Calculated properties

| Crystal | System | Theory | Remark | A_iso(C-13) at the site of maximum spin density, q = +1 [MHz] |
|---|---|---|---|---|
| Si vacancy near the interface of SiO2 on the (1-100) face of 4H-SiC | 4H-SiC side of interface 1, depth 2.8 Å, site with 4 C neighbors | hybrid DFT (HSE06) | one site in one model; the defect moves or rebonds away from this site; this method missed its lab check | 124.7 |